Relaxed structures from a DFT study of these cases:
- N on Si's site with added H near the interface of Si3N4 on Si(001)
- N on Si's site near the interface of Si3N4 on Si(001)

They can include metastable forms and reference structures, such as a clean host or a free molecule. Learned potentials proposed many of the starting structures, and made any amorphous part.

A periodic cell (H19N73Si162, charge +2), relaxed in r2SCAN:
254
Lattice="11.5491 0 0 0 11.5491 0 0.5542 0.4135 28.1478" pbc="T T T"
N 6.863 3.535 0.027
Si 6.556 8.953 0.03
N 11.409 5.016 0.132
N 6.562 10.643 0.132
H 0.073 5.999 0.259
N 4.033 3.92 0.47
N 4.153 0.218 0.584
Si 9.721 0.429 0.797
Si 9.719 8.462 0.938
Si 9.915 4.545 0.979
Si 2.479 3.437 1.146
Si 5.638 3.787 1.21
Si 2.545 11.508 1.236
Si 2.818 7.7 1.336
Si 5.643 11.403 1.414
Si 5.218 7.819 1.542
Si 9.963 2.342 2.241
Si 2.132 5.641 2.369
Si 9.766 6.379 2.399
Si 5.885 5.79 2.517
Si 9.64 10.156 2.511
Si 5.997 1.902 2.582
Si 2.167 9.607 2.591
Si 2.273 1.788 2.722
Si 5.718 9.651 2.936
Si 8.039 2.119 3.737
Si 0.186 6.011 3.711
Si 0.21 2.107 3.799
Si 7.876 6.012 3.785
Si 0.104 9.838 3.782
Si 3.977 5.731 3.909
Si 7.822 9.806 3.968
Si 4.158 1.893 4.066
Si 3.845 9.696 4.235
Si 7.942 4.033 5.133
Si 0.193 4.066 5.137
Si 0.175 0.181 5.213
Si 7.906 0.227 5.243
Si 0.173 7.878 5.174
Si 4.066 3.883 5.33
Si 3.971 7.651 5.348
Si 7.855 7.838 5.272
Si 4.02 11.625 5.511
Si 9.841 3.995 6.532
Si 9.821 0.124 6.614
Si 2.081 3.972 6.585
Si 6.05 3.964 6.584
Si 2.033 7.792 6.638
Si 5.944 7.77 6.647
Si 9.813 7.802 6.578
Si 6.029 0.125 6.699
Si 2.026 0.151 6.702
Si 9.831 2.085 7.938
Si 2.058 2.091 8.011
Si 6.003 2.074 8.006
Si 6.005 5.842 8.008
Si 2.077 5.866 7.988
Si 9.828 5.878 7.956
Si 2.087 9.717 7.994
Si 5.997 9.702 8.003
Si 9.825 9.718 7.972
Si 4.034 2.073 9.313
Si 7.938 2.071 9.342
Si 4.035 5.835 9.314
Si 4.04 9.703 9.321
Si 11.704 2.075 9.37
Si 11.72 5.848 9.356
Si 7.936 5.868 9.37
Si 7.912 9.683 9.368
Si 11.732 9.68 9.369
Si 4.037 11.66 10.62
Si 3.982 3.946 10.74
Si 0.211 7.742 10.742
Si 4.092 7.747 10.667
Si 7.939 11.665 10.651
Si 11.741 11.653 10.654
Si 7.908 3.957 10.762
Si 11.716 3.971 10.769
Si 7.952 7.77 10.768
Si 5.976 11.708 11.94
Si 2.189 7.657 12.04
Si 2.123 11.643 11.989
Si 9.851 11.604 12.036
Si 5.927 4 12.065
Si 5.983 7.754 12.09
Si 2.068 3.894 12.171
Si 9.825 3.945 12.16
Si 9.873 7.769 12.171
Si 2.238 9.656 13.209
Si 5.855 2.05 13.343
Si 6.119 9.789 13.256
Si 9.842 1.938 13.41
Si 2.036 1.91 13.504
Si 5.916 5.849 13.545
Si 9.987 9.742 13.481
Si 2.168 5.807 13.57
Si 9.795 5.847 13.567
Si 4.163 9.907 14.492
Si 7.821 1.964 14.568
Si 0.491 9.582 14.741
Si 7.973 9.729 14.711
Si 3.98 2.108 14.819
Si 7.826 5.818 14.933
Si 11.757 5.794 14.894
Si 11.658 1.796 14.954
Si 4.056 5.846 15.075
Si 4.154 8.124 15.918
Si 3.845 11.678 16.027
Si 7.907 11.694 15.992
Si 7.842 3.718 16.084
Si 11.701 3.789 16.12
Si 11.849 7.738 16.187
Si 7.808 7.856 16.153
N 11.506 0.611 16.333
Si 1.357 11.06 16.468
Si 3.976 3.792 16.556
H 9.81 9.773 17.013
Si 9.914 0.75 17.234
Si 9.782 3.211 17.306
Si 9.803 8.291 17.287
Si 2.311 8.485 17.269
Si 5.951 11.653 17.402
Si 5.905 8.48 17.458
Si 6.136 3.202 17.649
Si 1.797 3.49 17.765
N 1.766 10.101 17.916
N 6.006 10.084 18.186
H 2.35 1.245 18.294
N 6.232 1.522 18.451
N 2.8 7.397 18.514
N 1.688 1.94 18.624
N 5.678 7.319 18.721
H 6.379 6.582 18.751
N 9.765 4.054 18.885
N 6.601 4.329 18.942
H 11.608 7.309 18.913
H 6.708 10.058 18.937
N 1.266 4.693 18.953
Si 4.194 6.816 19.4
Si 9.971 11.211 19.426
N 3.971 5.096 19.455
Si 1.392 7.385 19.531
N 11.122 9.926 19.524
Si 9.81 8.763 19.599
Si 1.254 10.193 19.645
Si 8.182 4.096 19.674
Si 11.288 4.34 19.775
Si 0.803 1.474 20.077
N 8.731 10.144 20.079
Si 6.389 1.692 20.222
Si 5.322 4.294 20.198
N 10.695 0.937 20.258
Si 2.414 4.961 20.303
N 1.79 8.837 20.43
H 10.062 1.707 20.451
N 7.793 2.643 20.614
N 5.066 2.698 20.694
N 0.478 3.03 20.679
N 1.658 11.583 20.668
N 1.739 6.432 20.853
H 4.009 10.25 20.866
N 9.254 7.81 20.955
N 8.348 5.085 21.081
H 6.093 8.633 21.096
N 4.184 7.194 21.172
N 10.912 5.149 21.285
N 5.977 0.578 21.517
Si 2.629 7.821 21.499
H 6.49 5.775 21.602
Si 8.33 9.268 21.568
N 5.749 5.088 21.677
Si 9.544 6.204 21.669
N 6.61 9.253 21.718
N 3.048 4.416 21.831
N 3.978 10.407 21.875
Si 8.261 3.625 21.995
Si 11.216 3.566 22.065
Si 4.856 1.806 22.159
Si 4.265 5.726 22.22
Si 2.636 11.491 22.176
Si 5.687 10.591 22.294
N 3.135 1.597 22.357
N 9.757 2.829 22.379
H 11.572 8.821 22.479
Si 2.474 3.132 22.841
H 11.002 11.616 22.794
N 11.29 8.007 23.014
N 2.401 8.127 23.084
N 0.789 3.077 23.227
N 8.955 9.585 23.204
N 9.249 6.466 23.404
N 7.963 3.844 23.712
N 5.414 2.045 23.817
Si 9.801 8.123 23.802
N 2.069 10.867 23.765
N 10.874 11.563 23.804
N 8.203 0.976 23.854
Si 9.08 2.45 23.9
N 4.195 5.973 23.927
Si 1.095 7.457 23.887
N 6.039 10.84 24.006
N 1.337 5.816 24.096
Si 9.212 11.113 24.163
H 4.406 7.939 24.254
Si 2.651 9.283 24.295
Si 6.571 0.901 24.442
N 3.06 3.546 24.381
H 0.568 5.32 24.535
Si 8.367 5.367 24.47
N 4.28 8.848 24.691
Si 11.961 2.761 24.848
Si 2.802 5.223 24.751
Si 0.785 11.562 24.755
N 7.016 6.327 24.892
Si 5.472 5.657 25.023
N 10.25 2.539 25.075
Si 4.445 2.811 25.068
N 1.392 8.454 25.292
Si 5.542 9.786 25.284
N 1.276 1.501 25.536
N 10.085 8.418 25.531
N 5.225 4.151 25.793
N 8.8 10.855 25.846
N 11.927 4.096 25.924
N 9.102 4.932 26.005
N 11.885 10.726 26.131
N 6.571 1.023 26.195
Si 10.279 3.757 26.242
Si 11.654 9.046 26.229
N 3.914 1.741 26.321
N 6.974 8.853 26.289
Si 8.812 9.24 26.337
N 2.798 5.341 26.499
Si 6.748 7.088 26.452
N 4.748 10.588 26.535
N 5.174 6.529 26.588
Si 2.294 1.719 26.937
Si 7.997 0.396 27.024
Si 5.03 0.646 27
H 4.01 10.058 26.979
Si 4.429 5.065 27.075
Si 1.409 4.574 27.172
H 10.179 3.285 27.629
Si 8.569 5.104 27.674
N 7.766 6.596 27.707
Si 12.001 11.062 27.809
N 9.039 1.313 27.922
N 2.046 3.175 27.95
N 11.605 9.239 28.006
N 2.03 11.881 28
H 7.751 2.981 28.102
H 8.376 7.323 28.071
H 2.975 8.281 28.056
N 8.844 9.01 28.053

A periodic cell (H19N73Si162, charge +2), relaxed in r2SCAN:
254
Lattice="11.5491 0 0 0 11.5491 0 0.5542 0.4135 28.1478" pbc="T T T"
N 6.839 3.538 0.021
N 11.379 5.054 0.108
Si 6.553 8.965 0.051
N 6.538 10.652 0.126
H 0.057 6.028 0.276
N 4.021 3.963 0.456
N 4.142 0.248 0.576
Si 9.699 0.454 0.819
Si 9.903 4.56 0.989
Si 9.715 8.467 0.959
Si 2.467 3.481 1.148
Si 5.622 3.802 1.209
Si 2.537 11.53 1.241
Si 2.819 7.712 1.333
Si 5.628 11.419 1.417
Si 5.215 7.824 1.551
Si 9.963 2.359 2.232
Si 2.124 5.655 2.359
Si 9.761 6.382 2.393
Si 5.885 5.795 2.519
Si 9.632 10.178 2.502
Si 5.988 1.913 2.576
Si 2.17 9.622 2.58
Si 2.272 1.808 2.707
Si 5.715 9.665 2.935
Si 8.034 2.123 3.734
Si 0.183 6.018 3.712
Si 0.206 2.109 3.794
Si 7.873 6.011 3.79
Si 0.105 9.831 3.78
Si 3.972 5.734 3.903
Si 7.824 9.792 3.971
Si 4.153 1.892 4.064
Si 3.847 9.683 4.237
Si 7.942 4.032 5.133
Si 0.201 4.062 5.116
Si 0.183 0.173 5.196
Si 7.905 0.218 5.234
Si 0.177 7.869 5.168
Si 4.066 3.884 5.315
Si 3.964 7.644 5.349
Si 7.852 7.826 5.279
Si 4.022 11.623 5.501
Si 9.854 3.981 6.517
Si 9.83 0.107 6.601
Si 2.083 3.96 6.573
Si 6.04 3.962 6.585
Si 2.034 7.764 6.643
Si 9.82 7.773 6.583
Si 2.03 0.132 6.695
Si 6.03 0.116 6.7
Si 5.941 7.747 6.659
Si 9.853 2.072 7.915
Si 2.07 2.078 7.994
Si 6.01 2.075 7.998
Si 2.08 5.839 7.992
Si 5.993 5.825 8.037
Si 9.841 5.84 7.963
Si 2.091 9.693 7.984
Si 5.995 9.684 8.001
Si 9.831 9.693 7.958
Si 4.037 2.06 9.306
Si 7.961 2.059 9.313
Si 4.037 9.685 9.324
Si 11.723 2.053 9.357
Si 0.191 5.795 9.373
Si 4.01 5.81 9.358
Si 7.95 5.782 9.377
Si 0.194 9.653 9.358
Si 7.922 9.651 9.355
Si 0.209 11.627 10.633
Si 4.056 11.649 10.607
Si 7.945 11.659 10.601
Si 0.22 7.708 10.736
Si 4.071 7.746 10.707
Si 7.94 7.701 10.722
Si 3.996 3.906 10.775
Si 7.945 3.883 10.816
Si 11.75 3.918 10.802
Si 6.006 11.676 11.907
Si 9.85 11.602 11.973
Si 2.14 11.652 11.967
Si 5.939 3.882 12.101
Si 2.151 7.649 12.107
Si 9.865 7.646 12.112
Si 6.004 7.668 12.066
Si 2.091 3.842 12.229
Si 9.891 3.867 12.223
Si 6.18 9.73 13.16
Si 2.249 9.732 13.269
Si 9.856 9.687 13.316
Si 5.842 1.928 13.417
Si 9.889 1.838 13.476
Si 5.967 5.754 13.532
Si 2.061 1.833 13.571
Si 2.194 5.774 13.613
Si 9.863 5.799 13.616
Si 4.287 9.771 14.421
Si 0.295 9.444 14.464
Si 7.843 1.895 14.576
Si 7.967 9.658 14.685
Si 7.871 5.743 14.929
Si 11.718 1.623 15.043
Si 3.957 1.877 14.963
Si 11.826 5.827 14.988
Si 4.121 5.714 15.054
Si 4.382 7.972 15.808
Si 7.991 11.623 15.975
Si 7.862 3.649 16.089
Si 11.696 3.708 16.121
Si 7.91 7.782 16.127
Si 4.09 11.35 16.143
Si 0.408 7.943 16.225
N 11.594 0.454 16.508
Si 4.012 3.68 16.578
Si 2.632 8.741 17.032
N 2.678 10.624 17.044
H 9.719 9.77 17.118
Si 9.908 0.662 17.256
Si 9.783 3.148 17.329
Si 9.844 8.282 17.313
Si 6.059 8.428 17.449
Si 6.125 11.569 17.429
Si 6.165 3.152 17.659
Si 1.811 3.456 17.723
Si 1.327 11.554 17.68
N 6.141 10.008 18.219
N 2.98 7.654 18.39
N 6.273 1.481 18.466
N 1.688 1.679 18.54
H 6.41 6.471 18.679
N 5.815 7.296 18.73
H 11.801 7.468 18.652
N 9.759 4.049 18.879
N 6.609 4.322 18.926
N 1.3 4.626 18.945
H 2.611 1.562 18.983
H 6.827 9.95 18.987
Si 1.535 7.633 19.331
N 3.989 5.209 19.397
Si 4.276 6.929 19.361
Si 9.847 11.14 19.436
Si 9.702 8.7 19.648
Si 8.18 4.096 19.682
N 11.013 9.845 19.652
Si 11.282 4.351 19.754
Si 1.051 10.392 19.839
N 8.606 10.087 20.078
Si 0.608 1.429 20.214
Si 6.381 1.706 20.226
Si 5.308 4.348 20.164
Si 2.43 5.112 20.226
N 10.521 0.911 20.267
N 1.915 9.05 20.277
H 9.875 1.688 20.403
N 7.788 2.645 20.621
N 0.412 3.015 20.644
N 5.05 2.742 20.661
N 1.753 6.624 20.652
H 3.939 10.408 20.895
N 9.148 7.778 20.995
N 1.455 11.672 20.968
N 8.35 5.076 21.092
N 4.189 7.304 21.136
H 5.993 8.647 21.17
N 10.931 5.179 21.26
Si 2.635 7.971 21.418
N 5.955 0.618 21.522
N 5.715 5.155 21.637
H 6.498 5.796 21.591
Si 8.244 9.248 21.616
Si 9.531 6.201 21.696
N 2.994 4.547 21.772
N 6.53 9.273 21.77
N 3.927 10.512 21.91
Si 8.255 3.623 22.008
Si 11.2 3.596 22.056
Si 4.861 1.867 22.165
Si 4.25 5.828 22.192
N 3.142 1.698 22.348
Si 5.645 10.642 22.328
Si 2.616 11.597 22.318
N 9.755 2.845 22.381
H 11.5 8.899 22.512
Si 2.473 3.238 22.805
H 11.008 11.592 22.817
N 11.248 8.035 22.98
N 2.346 8.239 23.007
N 0.794 3.129 23.195
N 8.92 9.587 23.215
N 9.265 6.452 23.426
N 7.953 3.848 23.715
N 5.413 2.089 23.817
Si 1.076 7.517 23.839
Si 9.781 8.128 23.821
N 10.863 11.553 23.824
N 8.198 0.997 23.859
Si 9.084 2.464 23.912
N 4.19 6.047 23.901
N 2.085 10.942 23.857
N 1.344 5.88 24.049
N 6.019 10.887 24.023
H 4.394 7.971 24.235
Si 9.192 11.124 24.181
N 3.065 3.623 24.342
Si 2.639 9.329 24.296
Si 6.566 0.941 24.462
H 0.576 5.391 24.509
Si 8.36 5.364 24.494
Si 2.797 5.294 24.741
N 4.267 8.886 24.659
Si 11.976 2.82 24.829
Si 0.758 11.607 24.807
N 7.019 6.348 24.886
Si 5.463 5.708 25.012
N 10.271 2.571 25.058
Si 4.429 2.859 25.062
N 1.37 8.499 25.253
Si 5.526 9.813 25.295
N 1.262 1.554 25.54
N 10.076 8.444 25.533
N 5.205 4.202 25.774
N 11.933 4.164 25.883
N 8.777 10.872 25.852
N 9.089 4.92 26.017
N 6.559 1.06 26.204
Si 10.298 3.775 26.247
Si 11.647 9.073 26.242
N 11.86 10.757 26.163
N 3.898 1.786 26.309
N 6.962 8.873 26.285
Si 8.799 9.259 26.351
N 2.787 5.396 26.484
Si 6.748 7.113 26.452
N 4.716 10.627 26.521
N 5.163 6.575 26.567
Si 7.981 0.417 27.043
Si 5.011 0.683 27.001
Si 2.281 1.76 26.95
H 4.018 10.085 27.013
Si 4.418 5.113 27.07
Si 1.396 4.624 27.161
H 10.267 3.274 27.62
Si 8.557 5.102 27.689
N 7.764 6.602 27.697
Si 11.987 11.088 27.844
N 9.03 1.336 27.915
N 2.033 3.225 27.938
H 2.989 8.299 28.049
N 11.602 9.247 28.014
N 2.021 11.914 27.998
H 7.743 2.988 28.117
H 8.363 7.327 28.083
N 8.837 9.019 28.058

A periodic cell (H19N73Si162, charge +1, net moment 1 μB), relaxed in r2SCAN:
254
Lattice="11.5491 0 0 0 11.5491 0 0.5542 0.4135 28.1478" pbc="T T T"
N 6.854 3.538 0.023
Si 6.551 8.955 0.035
N 11.395 5.028 0.12
N 6.548 10.644 0.125
H 0.081 6.001 0.277
N 4.027 3.93 0.467
N 4.145 0.223 0.58
Si 9.711 0.442 0.798
Si 9.713 8.468 0.946
Si 9.907 4.556 0.982
Si 2.473 3.449 1.149
Si 5.633 3.792 1.21
Si 2.538 11.512 1.238
Si 2.816 7.705 1.337
Si 5.635 11.408 1.414
Si 5.214 7.822 1.546
Si 9.961 2.352 2.231
Si 2.128 5.646 2.366
Si 9.763 6.385 2.394
Si 5.883 5.794 2.517
Si 9.635 10.172 2.502
Si 5.991 1.906 2.578
Si 2.165 9.614 2.586
Si 2.268 1.792 2.716
Si 5.715 9.659 2.935
Si 8.036 2.125 3.731
Si 0.182 6.021 3.712
Si 0.203 2.115 3.796
Si 7.873 6.018 3.786
Si 0.102 9.844 3.78
Si 3.973 5.737 3.908
Si 7.822 9.809 3.965
Si 4.152 1.899 4.065
Si 3.843 9.698 4.234
Si 7.94 4.036 5.127
Si 0.191 4.071 5.129
Si 0.172 0.186 5.206
Si 7.902 0.231 5.237
Si 0.171 7.885 5.168
Si 4.063 3.889 5.326
Si 3.964 7.658 5.347
Si 7.852 7.844 5.269
Si 4.016 0.083 5.506
Si 9.838 4.002 6.528
Si 9.818 0.129 6.609
Si 2.076 3.978 6.581
Si 6.048 3.969 6.582
Si 2.029 7.795 6.638
Si 5.94 7.775 6.647
Si 9.812 7.807 6.576
Si 6.025 0.13 6.697
Si 2.022 0.155 6.699
Si 9.829 2.091 7.932
Si 2.054 2.097 8.006
Si 6 2.08 8.004
Si 6.004 5.847 8.006
Si 2.072 5.87 7.986
Si 9.826 5.883 7.953
Si 2.082 9.721 7.991
Si 5.992 9.708 8.002
Si 9.821 9.722 7.968
Si 4.028 2.077 9.312
Si 7.937 2.075 9.339
Si 4.032 5.838 9.31
Si 4.034 9.709 9.321
Si 11.701 2.079 9.367
Si 7.936 5.873 9.371
Si 11.717 5.852 9.357
Si 7.909 9.689 9.367
Si 11.729 9.686 9.368
Si 4.032 11.666 10.623
Si 3.979 3.951 10.74
Si 4.088 7.75 10.664
Si 11.754 7.745 10.743
Si 7.936 11.672 10.65
Si 11.736 11.658 10.655
Si 7.907 3.962 10.762
Si 11.711 3.975 10.77
Si 7.948 7.776 10.77
Si 5.975 11.715 11.938
Si 2.186 7.66 12.036
Si 2.117 11.646 11.992
Si 9.847 11.609 12.036
Si 5.924 4.003 12.064
Si 5.979 7.761 12.089
Si 2.064 3.897 12.171
Si 9.823 3.948 12.162
Si 9.871 7.776 12.173
Si 2.231 9.655 13.211
Si 5.855 2.055 13.345
Si 6.111 9.797 13.258
Si 9.842 1.941 13.414
Si 2.034 1.913 13.509
Si 5.912 5.854 13.545
Si 9.982 9.75 13.488
Si 2.163 5.811 13.569
Si 9.791 5.852 13.569
Si 4.159 9.912 14.491
Si 7.821 1.968 14.568
Si 0.488 9.584 14.742
Si 7.967 9.737 14.71
Si 3.98 2.109 14.818
Si 7.821 5.825 14.933
Si 11.752 5.797 14.893
Si 11.655 1.799 14.959
Si 4.051 5.852 15.073
Si 4.145 8.132 15.92
Si 3.832 11.682 16.031
Si 7.898 11.701 15.995
Si 7.837 3.724 16.085
Si 11.696 3.793 16.121
Si 11.845 7.741 16.186
Si 7.8 7.863 16.156
N 11.504 0.623 16.346
Si 1.349 11.062 16.466
Si 3.972 3.796 16.554
H 9.81 9.778 17.016
Si 9.907 0.755 17.233
Si 9.775 3.217 17.304
Si 9.798 8.295 17.283
Si 2.302 8.489 17.267
Si 5.941 11.657 17.398
Si 5.898 8.487 17.456
Si 6.129 3.208 17.646
Si 1.793 3.497 17.762
N 1.761 10.105 17.92
N 6 10.09 18.189
H 2.342 1.25 18.289
N 6.224 1.528 18.452
N 2.793 7.403 18.517
N 1.689 1.949 18.629
N 5.673 7.326 18.725
H 6.372 6.589 18.752
N 9.759 4.061 18.887
N 6.595 4.335 18.942
H 11.601 7.315 18.916
H 6.723 10.066 18.921
N 1.261 4.699 18.954
Si 4.188 6.824 19.4
Si 9.967 11.217 19.424
N 3.966 5.103 19.456
Si 1.386 7.391 19.531
N 11.116 9.932 19.531
Si 9.807 8.768 19.596
Si 1.249 10.197 19.641
Si 8.177 4.101 19.672
Si 11.283 4.346 19.774
Si 0.799 1.479 20.076
N 8.725 10.148 20.076
Si 6.382 1.698 20.219
Si 5.317 4.301 20.196
N 10.691 0.942 20.261
Si 2.409 4.968 20.302
H 10.058 1.714 20.442
N 1.784 8.843 20.432
N 7.786 2.649 20.614
N 5.061 2.706 20.695
N 0.471 3.035 20.677
N 1.653 11.588 20.668
N 1.732 6.438 20.854
H 4.003 10.257 20.864
N 9.249 7.814 20.954
N 8.342 5.09 21.082
H 6.095 8.656 21.073
N 4.177 7.199 21.174
N 10.906 5.154 21.285
N 5.97 0.585 21.515
Si 2.622 7.826 21.5
H 6.485 5.781 21.603
Si 8.327 9.274 21.566
N 5.743 5.095 21.676
Si 9.538 6.21 21.67
N 6.606 9.259 21.717
N 3.042 4.422 21.831
N 3.973 10.413 21.873
Si 8.256 3.63 21.993
Si 11.21 3.571 22.064
Si 4.851 1.812 22.159
Si 4.259 5.732 22.219
Si 2.63 11.496 22.174
Si 5.682 10.597 22.292
N 3.13 1.603 22.356
N 9.751 2.833 22.377
H 11.565 8.824 22.477
Si 2.469 3.138 22.84
H 10.995 11.621 22.793
N 11.284 8.011 23.016
N 2.394 8.133 23.085
N 0.784 3.082 23.225
N 8.95 9.589 23.203
N 9.244 6.471 23.404
N 7.957 3.848 23.71
N 5.408 2.05 23.817
Si 9.795 8.128 23.804
N 2.063 10.873 23.764
N 10.867 11.568 23.803
N 8.197 0.98 23.853
Si 9.075 2.454 23.898
N 4.189 5.979 23.925
Si 1.089 7.464 23.889
N 6.035 10.845 24.003
N 1.332 5.823 24.094
H 4.402 7.945 24.247
Si 9.206 11.117 24.164
Si 2.646 9.289 24.295
Si 6.565 0.906 24.442
N 3.055 3.552 24.379
H 0.564 5.326 24.536
Si 8.362 5.37 24.471
N 4.276 8.854 24.686
Si 11.957 2.767 24.846
Si 2.796 5.229 24.75
Si 0.779 11.569 24.756
N 7.01 6.33 24.89
Si 5.466 5.662 25.023
N 10.247 2.544 25.071
Si 4.439 2.816 25.069
N 1.386 8.462 25.293
Si 5.537 9.79 25.283
N 1.272 1.508 25.534
N 10.079 8.425 25.531
N 5.217 4.157 25.791
N 8.791 10.858 25.844
N 11.923 4.102 25.919
N 9.097 4.932 26.003
N 11.878 10.733 26.131
N 6.562 1.027 26.193
Si 10.276 3.759 26.242
Si 11.648 9.053 26.233
N 3.907 1.748 26.32
N 6.967 8.857 26.285
Si 8.805 9.244 26.34
N 2.792 5.348 26.497
Si 6.743 7.093 26.45
N 4.735 10.596 26.525
N 5.168 6.535 26.583
Si 2.288 1.726 26.94
Si 7.988 0.4 27.026
Si 5.022 0.65 27.001
H 4.011 10.058 26.984
Si 4.423 5.072 27.075
Si 1.401 4.582 27.172
H 10.187 3.279 27.624
Si 8.565 5.105 27.676
N 7.763 6.598 27.701
Si 11.991 11.074 27.811
N 9.028 1.32 27.917
N 2.04 3.184 27.948
N 11.597 9.248 28.006
N 2.025 11.886 27.997
H 7.748 2.984 28.107
H 8.369 7.325 28.07
H 2.977 8.29 28.056
N 8.838 9.012 28.053
